First-principles data

Crystal	Case	Theory	Remark	ΔEB(In 3d5/2) relative to the substrate line [eV]
pristine surface of amorphous InGaZnO4	In atom (bonded to 3 Cl, and to 2 O of the surface) of intact adsorbed InCl3, coverage 0.86 per nm²	HSE06 ΔSCF on r²SCAN+rVV10 geometries	its lab check passed, but had no case like this; one small patch, and a learned potential made the glass	0.78